DFT results

When oxygen vacancy with incorporated fluorine near the interface between amorphous HfO₂ and the amorphous SiO₂ beneath it (1.5 Å into the a-SiO₂ from interface 1) is calculated with HISS (remark: one site in one model; the same calculation in HSE06 missed its lab check), the transition level above valence band of amorphous HfO2 (+1/-1) is 5.44 eV.

We ran HISS on oxygen vacancy with incorporated hydrogen near the interface between amorphous HfO₂ and the amorphous Al₂O₃ beneath it (0.9 Å into the a-HfO₂ from interface 1) (remark: one site in one model; the passivant doesn't stay bonded at the defect; includes a wider rearrangement of the stack; the same calculation in HSE06 missed its lab check) and found that its transition level above valence band of amorphous HfO2 (+3/+1) is 3.73 eV.